Simulation summary

Q: What does r2SCAN+U give for TiV2MoO10 (space group P21)?
A: The ΔV/V0 on Li insertion is -3.9 %, the average open-circuit voltage (OCV) for Li insertion is 3.09 V, the energy above the convex hull of competing phases when fully loaded with lithium is 36 meV/atom, the lithium uptake in atoms per formula unit is 1 and the average binding energy of interstitial Li is 3.09 eV.